{"formula": "platinum silicide Pt2Si", "sg": "No. 225", "xc": "PET-OMat-S (machine-learned potential)", "remark": "without LO-TO splitting", "top optical phonon [cm-1]": 314}
{"formula": "CaYB2Se6", "sg": "No. 148", "xc": "DFT (r2SCAN)", "density [g/cm³]": 3.940, "mean distance to the nearest neighbour [Å]": 2.137, "lattice constant a [Å]": 6.493, "lattice constant c [Å]": 21.63, "mean distance from the Se site to its first shell of neighbours [Å]": 1.945}
{"formula": "strontium titanium hydride SrTiH4", "sg": "No. 166", "case": "external pressure of 2 GPa", "xc": "PET-MAD-S 1.6 (machine-learned potential)", "volume [Å³/atom]": 10.4}
{"formula": "intermetallic RuNi2Ga", "sg": "No. 123", "case": "at the lattice parameters of FeNi2Ga", "xc": "HISS", "theoretical band gap [eV]": 0.00}